First-principles data

Y3IrAl3Ge2 (yttrium iridium aluminum germanide) (P-62m) by DFT (r2SCAN) -> bulk modulus B0 103 GPa
Zr6Mn2Au intermetallic (Immm) by DFT (r2SCAN) -> Zr 4d orbital occupancy per atom 3.1, normalized first moment of the occupied Zr 4d projected density of states about EF -1.60 eV, Mn 3d orbital occupancy per atom 5.7, normalized first moment of the occupied Mn 3d projected density of states about EF -2.50 eV, Au 5d orbital occupancy per atom 9.5, normalized first moment of the occupied Au 5d projected density of states about EF -5.21 eV
KTl2AsBr6 (R-3) by hybrid DFT (HSE06) -> theoretical energy band gap 3.62 eV
La4Bi2N (I4/mmm) by r²SCAN+rVV10 -> formation enthalpy -1.20 eV per atom
InGeTe3 (R-3) by r²SCAN+rVV10 -> electric field gradient Vzz at In -1.07 ×10²¹ V/m², In quadrupolar asymmetry parameter ηQ 0.00, In NQCC (absolute value) 20.0 MHz, highest-frequency In NQR line 3.34 MHz, electric field gradient Vzz at Ge -4.74 ×10²¹ V/m², Ge quadrupolar asymmetry parameter ηQ 0.00
CaCoF6 (calcium cobalt fluoride) (R-3) by r²SCAN+U shifted to the HSE06 gap -> no(589 nm) 1.68, refractive index at 589 nm for light polarized along c 1.69
Mg2RuGa6 (P-3m1) by DFT (r2SCAN) -> Ru NQCC (absolute value) 62.0 MHz, highest-frequency Ru NQR line 18.6 MHz, electric field gradient Vzz at Ga -7.06 ×10²¹ V/m², Ga quadrupolar asymmetry parameter ηQ 0.63, Ga NQCC (absolute value) 29.2 MHz, highest-frequency Ga NQR line 15.5 MHz
Ca6Mg5Ag intermetallic (Cmmm) by DFT (r2SCAN) -> reflectance at a wavelength of 450 nm 56 %, reflectance at a wavelength of 550 nm 57 %, reflectance at a wavelength of 633 nm 60 %, reflectance at a wavelength of 650 nm 62 %
Bi2B8O15 (P-1) by DFT (r2SCAN) -> average Bader charge of Bi 2.08 e, average Bader charge of B 2.43 e, average Bader charge of O -1.57 e
V12Ge3Sb (Pmmm) by DFT (r2SCAN) -> dNN(V–V) 2.30 Å, nearest-neighbour bond length d(V–Ge) 2.62 Å, nearest-neighbour bond length d(V–Sb) 2.70 Å
Ti6InSb (titanium indium antimonide) (Pm-3) by DFT (r2SCAN) -> ⟨μ_spin(Ti)⟩ including induced moments 1.16 μB
Pt5Ge2 (platinum germanide) (C2/c) by DFT (r2SCAN) -> 400–700 nm absorption cross section per volume of a sphere in water in the small-particle limit 14 μm²/μm³, 700–1350 nm absorption cross section per volume of a sphere in water in the small-particle limit 3.8 μm²/μm³